Computed values

r2SCAN run on elemental silicon-I(0 0 1) slab, slab thickness 8.2 Å, H-passivated finished: IP = 5.32 eV